Compound & System & Method & Remark & Stable charge with the Fermi level at the VBM of amorphous InGaZnO4 [e] & Stable charge with the Fermi level at the CBM of amorphous InGaZnO4 [e] \\
\hline
an O vacancy near the interface of amorphous SiO2 on amorphous InGaZnO4 & 3.1 Å into the amorphous InGaZnO4 from interface 2 & HISS & one site in one model; shallow levels aren't counted; a lower structure may be missing & 2 & 0.00 \\
Hf_Ga with added H near the a-Al$_{2}$O$_{3}$/a-InGaZnO$_{4}$ interface & 3.8 Å into the amorphous InGaZnO4 from interface 1 & TASK & one site in one model; shallow levels aren't counted; includes a wider rearrangement of the stack & 2 & 0.00 \\